HSE06 hybrid DFT run on Tl2SnZn2Te4 (space group C2/m) finished: density = 6.661 g/cm³, mean distance to the nearest neighbour = 2.897 Å, lattice constant a = 16.61 Å, lattice constant b = 4.390 Å, lattice constant c = 8.450 Å, β of the conventional cell = 109.0 °
r2SCAN meta-GGA run on V4NbZr (space group F-43m, #216) finished: density = 6.833 g/cm³, mean distance to the nearest neighbour = 2.698 Å, lattice constant a = 7.224 Å, mean distance from the Zr site to its 16 nearest neighbours = 3.028 Å
r2SCAN+rVV10 run on SrPbMg2O2S2 (space group P3m1) finished: density = 4.554 g/cm³, mean distance to the nearest neighbour = 2.175 Å, lattice constant a = 3.920 Å, lattice constant c = 12.04 Å, mean distance from the Mg site to its first shell of neighbours = 1.906 Å
r2SCAN meta-GGA run on FeCr3W2 (space group Amm2, #38) finished: density = 12.33 g/cm³, mean distance to the nearest neighbour = 2.535 Å, lattice constant a = 4.206 Å, lattice constant b = 4.220 Å, lattice constant c = 8.796 Å, mean distance from the Fe site to its 14 nearest neighbours = 2.735 Å
r2SCAN meta-GGA run on Zr2NTe (space group P63/mmc, #194) finished: density = 7.587 g/cm³, mean distance to the nearest neighbour = 2.487 Å, lattice constant a = 3.552 Å, lattice constant c = 12.99 Å, mean distance from the N site to its 6 nearest neighbours = 2.325 Å
r2SCAN meta-GGA run on LuRhH6 (space group R-3m) finished: density = 7.493 g/cm³, mean distance to the nearest neighbour = 1.722 Å, lattice constant a = 4.339 Å, lattice constant c = 11.58 Å, mean distance from the Lu site to its 12 nearest neighbours = 2.389 Å
r2SCAN meta-GGA run on ordered FrNaTe0.75Se0.25 (space group I4mm, #107) finished: density = 4.977 g/cm³, mean distance to the nearest neighbour = 3.350 Å, lattice constant a = 7.485 Å, lattice constant c = 17.22 Å, mean distance from Te to its 4 nearest neighbours = 3.162 Å, mean distance from Se to its 4 nearest neighbours = 2.991 Å
GGA-PBEsol run on Na3SbTe3 (space group R3m, #160) finished: density = 4.214 g/cm³, mean distance to the nearest neighbour = 2.949 Å, lattice constant a = 11.24 Å, lattice constant c = 6.197 Å, mean distance from the Na site to its 7 nearest neighbours = 3.417 Å
r2SCAN meta-GGA run on HgPbS2 (space group P3m1, #156) finished: density = 6.468 g/cm³, mean distance to the nearest neighbour = 2.647 Å, lattice constant a = 4.219 Å, lattice constant c = 15.71 Å, mean distance from the Pb site to its 4 nearest neighbours = 2.864 Å
r2SCAN meta-GGA run on Mo3Nb2Zr (space group P4/mmm, #123) finished: density = 9.046 g/cm³, mean distance to the nearest neighbour = 2.795 Å, lattice constant a = 3.241 Å, lattice constant c = 9.870 Å, mean distance from the Zr site to its 8 nearest neighbours = 2.892 Å
r2SCAN meta-GGA run on rubidium hydrosulfide (space group Cmcm, #63), pressurized to 6 GPa finished: density = 3.384 g/cm³, mean distance to the nearest neighbour = 1.810 Å, shortest distance from Rb to its first shell of neighbours = 2.758 Å, longest distance from Rb to its first shell of neighbours = 3.393 Å, change in volume = -25.36 %
r2SCAN meta-GGA run on Zr2HfN (space group Immm) finished: density = 8.591 g/cm³, mean distance to the nearest neighbour = 2.231 Å, lattice constant a = 3.349 Å, lattice constant b = 4.386 Å, lattice constant c = 9.868 Å, mean distance from the Hf site to its 2 nearest neighbours = 2.193 Å
r2SCAN meta-GGA run on InBa3O (space group Pm-3m, #221), (001) biaxial strain, ε = +2% finished: density = 5.290 g/cm³, mean distance to the nearest neighbour = 2.983 Å, shortest distance from O to its first shell of neighbours = 2.701 Å, longest distance from O to its first shell of neighbours = 2.808 Å, strain normal to the (001) plane = -1.901 %
r2SCAN meta-GGA run on ordered Al0.75Ga0.25Te (space group Pm-3m, #221) finished: density = 5.502 g/cm³, mean distance to the nearest neighbour = 2.922 Å, lattice constant a = 5.843 Å, mean distance from Ga to its 6 nearest neighbours = 2.922 Å, mean distance from Al to its 6 nearest neighbours = 2.922 Å
r2SCAN meta-GGA run on GaB3AsBi3 (space group Cm) finished: density = 7.911 g/cm³, mean distance to the nearest neighbour = 2.254 Å, lattice constant a = 7.863 Å, lattice constant b = 7.820 Å, lattice constant c = 6.695 Å, β of the conventional cell = 124.9 °
HSE06 hybrid DFT run on stannite ZnAg2SiSe4 finished: density = 5.307 g/cm³, mean distance to the nearest neighbour = 2.411 Å, lattice constant a = 5.595 Å, lattice constant c = 12.49 Å, mean distance from Ag to its 4 nearest neighbours = 2.654 Å